Computed values

DFT (LDA) run on monoclinic ordered Ga0.75Al0.25N in Cm, #8 finished: formation energy from the elements = -1.07 eV/atom
DFT-PBEsol run on monoclinic TiSiGe in P2/c, #13 finished: lattice parameter a = 6.007 Å, length of lattice vector b = 4.873 Å, c lattice constant = 6.001 Å, crystallographic density Dx = 5.621 g/cm3, mean NN distance = 2.545 Å, β (conventional cell) = 91.73 deg
DFT-PBEsol run on trigonal CdAs2O6(11-20) in P-31m, #162, film thickness 7.3 Å finished: valence band maximum below the vacuum level = 7.67 eV
DFT-PBEsol run on tetragonal NbP in I41md, #109 finished: formation energy from the elements = -1.10 eV/atom
DFT-PBE run on 4H-SiC(10-10), 8.0 Å thick hydrogen-passivated film finished: electron affinity (EA) = 2.27 eV
PBE+D3(BJ) run on hexagonal VMoS4 in P-6m2, #187, As substitutional on S (next to 3 Mo), 1 in every 16 substituted finished: lattice parameter a = 3.160 Å, c lattice constant = 11.63 Å, average distance from the dopant site to its 3 nearest neighbors = 2.543 Å, volumetric strain based on volume per atom = -0.640 %
rSCAN run on α-Ge(001), 10.1 Å thick hydrogen-passivated film (remark: doubtful: it includes the strain energy of another functional's geometry) finished: E_surf with the bulk solid and H2 molecules as reference states = 0.563 J/m²
DFT-PBE run on Sc4AlInN6 in Cmmm finished: lattice parameter a = 4.498 Å, length of lattice vector b = 13.46 Å, c lattice constant = 4.491 Å, crystallographic density Dx = 4.955 g/cm3, mean NN distance = 2.177 Å, smallest interatomic separation = 2.106 Å
RPBE run on monoclinic ordered In0.5Sc0.5N in Cm, #8 finished: calculated width of the largest electronic gap close to EF = 1.922 eV, calculated electronic gap between occupied and empty levels = 1.922 eV
DFT-PBE run on hexagonal AgIO3 in P63, #173 finished: reciprocal of the direction-averaged inverse hole effective mass = 2.775 m_0, Hill shear modulus = 1.52 GPa, Young's modulus (Voigt–Reuss–Hill average) = 4.45 GPa, elastic constant C11 = 26.52 GPa, elastic constant C12 = 24.88 GPa, elastic constant C13 = 12.11 GPa
DFT-PBEsol run on Al6AgAu in P4/mmm (remark: doubtful: it includes the strain energy of another functional's geometry) finished: Al3Ag–Al3Au mixing energy (Pm-3m endmembers as reference) = 1.312 meV per atom
DFT-PBEsol run on wurtzite GaP, Zn substitutional on Ga, x_Zn = 25% finished: lattice parameter a = 3.791 Å, c lattice constant = 6.379 Å, average distance from the dopant site to its 4 nearest neighbors = 2.349 Å, volumetric strain based on volume per atom = -1.056 %
rev-vdW-DF2 run on monoclinic Al4Ni3(110) in C2/m, #12, film thickness 7.2 Å finished: calculated Eg = 0.00 eV
PBE+D3(BJ) run on orthorhombic Sb2SSeI2 in Pmn21, #31, neutral Sb vacancy (5-fold site), supercell of 24 atoms finished: cell spin magnetic moment = 0.998 Bohr magnetons, max. atomic spin moment ms = 0.134 Bohr magnetons
PET-OMAD-S (machine-learned potential) run on orthorhombic AlCu3Ag4 in Pmm2, #25 finished: formation energy from the elements = 0.00 eV/atom
DFT-PBEsol run on orthorhombic Sn4Cu in Ccce, #68 finished: DOS within ~0.2 eV of EF = 0.451 states/eV per atom